Crystal, Symmetry, Functional, Result
Ti10NiSnSb4, I422, r2SCAN, electronic density of states N(EF) with SO coupling 0.72 per eV per atom
VNiPt4, Cmmm, r2SCAN, electronic density of states N(EF) with SO coupling 0.90 per eV per atom; atomisation energy per atom including spin-orbit effects 5.35 eV per atom
Hf3Mn7Fe2, R-3m, r2SCAN, electronic density of states N(EF) with SO coupling 0.70 per eV per atom; atomisation energy per atom including spin-orbit effects 4.19 eV per atom
LaPdTl, P-62m, r2SCAN, electronic density of states N(EF) with SO coupling 0.68 per eV per atom
V4WRu, Cmmm, r2SCAN, electronic density of states N(EF) with SO coupling 0.47 per eV per atom; atomisation energy per atom including spin-orbit effects 5.62 eV per atom
Pd9PtAu2, P4/mmm, r2SCAN, electronic density of states N(EF) with SO coupling 1.41 per eV per atom
La2Rh4Ga3Sn, P-4m2, r2SCAN, electronic density of states N(EF) with SO coupling 0.52 per eV per atom
Cr2Pd6Au, Fmmm, r2SCAN, electronic density of states N(EF) with SO coupling 0.93 per eV per atom
Mg3TiPt4, Pmma, r2SCAN, electronic density of states N(EF) with SO coupling 0.36 per eV per atom; atomisation energy per atom including spin-orbit effects 4.70 eV per atom
TiMnPtGa, F-43m, r2SCAN, electronic density of states N(EF) with SO coupling 0.71 per eV per atom
Ba2In2Sb2P, P-1, r2SCAN+rVV10, electronic density of states N(EF) with SO coupling 0.22 per eV per atom
V2AuGa, P4/nmm, r2SCAN, electronic density of states N(EF) with SO coupling 0.77 per eV per atom
TaNbAuZn, Cmm2, r2SCAN, electronic density of states N(EF) with SO coupling 0.51 per eV per atom
NiHfTe2, Cmce, r2SCAN+rVV10, electronic density of states N(EF) with SO coupling 0.15 per eV per atom
CaAg2Sn2, I4/mmm, r2SCAN, electronic density of states N(EF) with SO coupling 0.34 per eV per atom
Hf4ZnN2, Cmcm, r2SCAN, electronic density of states N(EF) with SO coupling 0.26 per eV per atom; atomisation energy per atom including spin-orbit effects 6.26 eV per atom